A surface Hf atom (bonded to 5 O, and to Cl of the adsorbate; 0.8 Å below the adsorbate-free surface's top heavy atom; Hf-O 1.98 to 2.53 Å, Hf-adsorbate Cl 2.57 Å) beside reacted BCl3 (split into BCl2 (on Hf and O) and Cl (on Hf)) on bare m-HfO2(001) surface (at a coverage of 0.95/nm²) was studied in PBEsol ΔSCF on r²SCAN+rVV10 geometries (remark: its lab check passed, but had no case like this; the surface is metastable, as it has a lower form; its calibration, in a metal, may not carry over; other products may be lower; less sure for a transition metal in a compound), where its core-level Hf 4f7/2 binding energy (from the vacuum level of the adsorbate-free surface, calibrated to one measured line) equals 21.65 eV.